[ωB97M-V//ωB97X-D3(BJ)] gaseous WOF4(OMe2), name: (dimethyl ether)tetrafluorooxotungsten: O 2p share of the orbital emptied by vertical ionization = 65 %, H 1s share of the orbital emptied by vertical ionization = 21 %, C 2p share of the orbital emptied by vertical ionization = 10 %, root-mean-square radius of the orbital emptied by vertical ionization = 1.5 Å
[ωB97M-V//ωB97X-D3(BJ)] gaseous SeOCl2, name: dichlorooxoselenium: O 2p share of the orbital emptied by vertical ionization = 58 %, Cl 3p share of the orbital emptied by vertical ionization = 26 %, Se 4p share of the orbital emptied by vertical ionization = 7 %, Se 4s share of the orbital emptied by vertical ionization = 6 %, root-mean-square radius of the orbital emptied by vertical ionization = 1.8 Å